compound, space group, theory, enthalpy of formation [eV per atom]
Na2InBiI6, R3, DFT-PBEsol, -0.93